Calculated properties

Q: What does PBE0-D3(BJ) on r²SCAN+rVV10 geometries give for the reaction Si-O + NH3 → Si-NH2 + H-O of one molecule with one Si-O bond in porous OSG (SiCOH) network of composition Si27C18O45H54 with three Si atoms for every two methyl groups (for one 1.64 Å Si–O bond selected for low transition-state energy, attacked Si coordinated by 3 O and 1 C, leaving O by 2 Si, Si–O–Si angle 128°) (remark: the same calculation in r2SCAN+rVV10 missed its lab check on reaction energies; the glass is a bond-switching model)?
A: The net reaction energy E_rxn (reference: molecule in vacuum and empty glass matrix, negative values favorable) is 0.12 eV.

Q: What does RPBE//rev-vdW-DF2 give for CH3CNCH2(a) → CH2CNCH2(a) + H(a) on RhAl(110)-Al/Rh (remark: not checked against measurements)?
A: The ΔEr (each adsorbed species calculated separately) is -0.01 eV.

Task: estimate the RPBE//rev-vdW-DF2 result for SiHF2(a) → SiF2(a) + H(a) on NiSi(111)-Ni/Si (remark: not checked against measurements).
Answer: ΔEr (each adsorbed species calculated separately) -0.48 eV

Q: What does PBE0-D3(BJ) on r²SCAN+rVV10 geometries give for the reaction Ga-O + HF → Ga-F + H-O of one molecule with one Ga-O bond in non-crystalline InGaZnO4 (breaking one 1.84 Å bond, chosen for its low saddle-point energy, between an attacked Ga with 4 O ligands and a leaving O linking 3 Ga at 114° and 152° to the bond) (remark: the same calculation in r2SCAN+rVV10 missed its lab check on reaction energies; a learned potential made the glass; other bonds change too; the search is unsure in glasses with a metal; the molecule falls apart with no barrier; the attacked bond doesn't fully break)?
A: The net reaction energy E_rxn (reference: molecule in vacuum and empty glass matrix, negative values favorable) is -0.68 eV.

Task: estimate the r²SCAN+rVV10//rev-vdW-DF2 result for the elementary step CHCOH* + * → CCOH* + H* on Cu(111) (remark: not checked against measurements).
Answer: ΔEr (each adsorbed species calculated separately) 0.81 eV

Task: estimate the HSE06-D3(BJ)//r²SCAN+rVV10 with a ωB97M-V cluster correction result for the reaction N-SiH2(NEt2)* + NH2 → N-SiH(NEt2)* + NH3 (hydrogen abstraction by a radical; following N-H* + SiH2(NEt2)2 → N-SiH2(NEt2)* + HNEt2; the grafted Si is bonded to one NH of the surface) on β-Si3N4(0001) with 6.0 NH2 and 6.0 NH per nm² (1.50 nm² cell) (remark: not checked against measurements).
Answer: reaction energy with reactants and products at infinite separation -0.78 eV, relative energy of the adsorbed product state before desorption (separated reactants = 0) -1.07 eV and desorption energy of the gaseous byproduct 0.29 eV

Q: What does RPBE//rev-vdW-DF2 give for the reaction CHCHCHCHC* → CHCHCH* + CHC* on Si-terminated PtSi(011) (axes b < a < c) (remark: not checked against measurements; the surface itself rearranges)?
A: The ΔEr (each adsorbed species calculated separately) is 0.48 eV.

Q: What does HSE06-D3(BJ)//r²SCAN+rVV10 give for the reaction Si-H* + PCl3 → Si-Cl* + PHCl2 on Si(110), with one H on each top Si atom (1.25 nm² cell) (remark: not checked against measurements)?
A: The reaction energy before product desorption, relative to the separated reactants is -1.00 eV, the reaction energy between isolated reactants and isolated products is -0.66 eV and the desorption energy E_des of the gas-phase product is 0.34 eV.

Q: What does optB88-vdW//r²SCAN+rVV10 give for the reaction GaMe3 → GaMe2* + Me* (GaMe3 = trimethylgallium) at a full inhibitor layer of butanethiol (bound by BuSH → C4H9S* + ½ H2; 5.9 per nm²), less one molecule per cell, on bare Mo(110) (1.54 nm² cell) (remark: not checked against measurements)?
A: The reaction energy before product desorption, relative to the separated reactants is -0.67 eV.

Q: What does optB88-vdW//rev-vdW-DF2 give for the elementary step HCN* + * → CN* + H* on Ru(10-11) (remark: not checked against measurements)?
A: The ΔEr (each adsorbed species calculated separately) is -0.28 eV.

Task: estimate the optB88-vdW//rev-vdW-DF2 result for the elementary step CCHCH2CCCHCHC* + * → CCHCHCCCH2CC* + H* on Ir(211) (remark: not checked against measurements).
Answer: ΔEr (each adsorbed species calculated separately) -0.04 eV

Task: estimate the r²SCAN+rVV10//rev-vdW-DF2 result for the reaction Ni(iPr-dad)* → Ni* + iPr-dad* on Al/Ni-terminated NiAl(110) (iPr-dad: 1,4-diisopropyl-1,4-diazabutadiene) (remark: this method puts whole depositions too far uphill).
Answer: ΔEr (each adsorbed species calculated separately) 0.28 eV

Task: estimate the r²SCAN+rVV10//rev-vdW-DF2 result for dissociation of adsorbed Rh(cyclo[CH2CH2CHCHCH2CHCHCH]) into Rh* and cyclo[CH2CH2CHCHCH2CHCHCH]* on Rh(211) (remark: this method puts whole depositions too far uphill; the slab's lower magnetic state isn't used).
Answer: ΔEr (each adsorbed species calculated separately) -0.01 eV

Task: estimate the PBE0-D3(BJ) on r²SCAN+rVV10 geometries result for the reaction Hf-O + NH3 → Hf-NH2 + H-O of one molecule with one Hf-O bond in non-crystalline HfO2 (at one 1.92 Å bond selected for low transition-state and product energies, attacked Hf coordinated by 7 O, leaving O by 2 Hf, Hf–O–Hf angle 113°) (remark: the same calculation in r2SCAN+rVV10 missed its lab check on reaction energies; a learned potential made the glass; other bonds change too; the search is unsure in glasses with a metal; the attacked bond doesn't fully break).
Answer: net reaction energy E_rxn (reference: molecule in vacuum and empty glass matrix, negative values favorable) -0.54 eV

Q: What does r²SCAN+rVV10 give for the reaction N-H* + MoF6 → N-MoF5* + HF on AlN(0001), with NH2 on three in four of the top Al atoms and NH3 on the rest (1.00 nm² cell) (remark: not checked against measurements; other bonds change too; the polar slab has an unscreened field)?
A: The reaction energy before product desorption, relative to the separated reactants is -1.58 eV, the reaction energy between isolated reactants and isolated products is -0.94 eV and the desorption energy E_des of the gas-phase product is 0.64 eV.

Q: What does optB88-vdW//rev-vdW-DF2 give for the reaction SiN(CH3)2* + H* → HN(CH3)2* + Si* on Si-terminated C54-TiSi2(111) (remark: not checked against measurements; the surface itself rearranges)?
A: The ΔEr (each adsorbed species calculated separately) is 0.02 eV.

Q: What does rev-vdW-DF2//r²SCAN+rVV10 give for the reaction O-H* + HfCl4 → O-HfCl3* + HCl on wurtzite-type CoO(0001) surface with a bridging OH coverage of 5.7 nm⁻² (model of the native oxide of Co) (slab cell with a surface area of 1.40 nm²) (remark: not checked against measurements; other bonds change too; this method nearly closes the oxide's gap)?
A: The reaction energy before product desorption, relative to the separated reactants is -1.81 eV, the reaction energy between isolated reactants and isolated products is -1.47 eV and the desorption energy E_des of the gas-phase product is 0.35 eV.

Q: What does optB88-vdW//r²SCAN+rVV10 give for the reaction OH* + Si(OH)(OtBu)3 → C12H27O4Si* + H2O (Si(OH)(OtBu)3 = tris(tert-butoxy)(hydroxy)silane) on methylated amorphous SiO2 as a model for SiOCH, with 2.8 Si–CH3 nm⁻² and 1.4 OH nm⁻² (slab cell with a surface area of 1.45 nm²) (remark: not checked against measurements; one patch of a glass that a learned potential made; the slab may have a lower form)?
A: The reaction energy before product desorption, relative to the separated reactants is -1.19 eV, the reaction energy between isolated reactants and isolated products is -0.84 eV, the reaction energy from the separated reactants to the separated products, with the surface annealed is -0.99 eV and the desorption energy E_des of the gas-phase product is 0.35 eV.

Task: estimate the RPBE//rev-vdW-DF2 result for the reaction SiClF* → SiCl* + F* on Si-terminated CoSi2(111) (remark: not checked against measurements).
Answer: ΔEr (each adsorbed species calculated separately) 0.04 eV

Q: What does rev-vdW-DF2 give for scission of SiH3CH3* into SiH2CH3* and H* on the (100) face of the δ phase of Ni2Si terminated by Ni (axes b < a < c) (remark: not checked against measurements)?
A: The ΔEr (each adsorbed species calculated separately) is -0.46 eV.

Q: What does RPBE//rev-vdW-DF2 give for the reaction of adsorbed H2 with adsorbed O to give adsorbed OH and adsorbed H on the Si-terminated (110) surface of Mo3Si (remark: not checked against measurements)?
A: The ΔEr (each adsorbed species calculated separately) is -0.05 eV.

Task: estimate the rev-vdW-DF2//r²SCAN+rVV10 result for the reaction Mg (adatom) + In (top layer) → Mg (top layer) + In (adatom) (an adatom's exchange into the top layer) on clean InP(110) surface (lateral cell area of 1.47 nm²) (remark: not checked against measurements).
Answer: reaction energy, E(products) − E(reactants) -0.71 eV

Task: estimate the r²SCAN+rVV10 result for the reaction H* + H* → H2(g) (recombinative desorption) at neighbouring atoms of two dimers in one row (Si-H and Sn-H) on (001)-(2×1) surface of Si, clean away from the reaction site (lateral cell area of 2.36 nm²) (remark: not checked against measurements; a state with two lone dangling bonds may have a lower, spin-polarized form).
Answer: reaction energy to the separated products 1.09 eV and E_rxn, adsorbed final state, no desorption 1.26 eV

Q: What does optB88-vdW//rev-vdW-DF2 give for the reaction CHNH* → CH* + NH* on Si-terminated NbSi2(10-12) (remark: not checked against measurements; the surface itself rearranges)?
A: The ΔEr (each adsorbed species calculated separately) is -1.27 eV.